DFT results

cerium-doped Hf0.5Zr0.5O2, monoclinic P21/c polymorph, 6.25% cation-site doping, on a (001) polar-phase template at -2% epitaxial strain, in its own energetically favored orientation, one Hf15Zr15Ce2O64 quasirandom configuration by DFT (LDA) (remark: not checked against measurements) -> mean static dielectric constant at fixed strain 18.5, out-of-plane static permittivity at fixed strain, long axis along the film normal and twofold axis in plane 15.8, one third of the trace of the optical dielectric tensor 5.32, smallest eigenvalue of the static εr tensor at zero strain change 15.6, intermediate principal static κ at fixed strain 19.2, largest principal static dielectric constant at fixed strain 20.6
Hf0.5Zr0.5O2 (polar orthorhombic, Pca2_1) co-doped with Y on 12.5% and Ce on 6.25% of cation sites, with charge-compensating vacancies on 3.12% of the O sublattice, relaxed lattice parameters and positions (zero stress), one Hf13Zr13Y4Ce2O62 SQS, no configurational averaging by r2SCAN+rVV10 (remark: the polar phase is strongly distorted; a more distorted form of the stress-free polar phase is lower) -> mean static dielectric constant at fixed strain 28.1, ε11^S (static, a = long axis) 23.0, static relative permittivity εr along the b axis at constant strain 27.3, ε33^S (static, polar axis c) 34.0
Pca2₁ ZrO2 with 6.25% Fe on cation sites, compensated by vacancies on 1.56% of O sites, relaxed lattice parameters and positions (zero stress), one Zr30Fe2O63 SQS, no configurational averaging by DFT-r2SCAN -> mean static dielectric constant at fixed strain 27.4, ε11^S (static, a = long axis) 22.3, static relative permittivity εr along the b axis at constant strain 28.4, ε33^S (static, polar axis c) 31.4
polar orthorhombic (Pca21) ZrO2 with Mg on 3.12% of the cation sites and Nb on 6.25% of the cation sites, stress-free, one quasi-random Zr29Nb2MgO64 cell by DFT-HSE06 -> mean static dielectric constant at fixed strain 25.9, ε11^S (static, a = long axis) 21.5, static relative permittivity εr along the b axis at constant strain 28.2, ε33^S (static, polar axis c) 27.9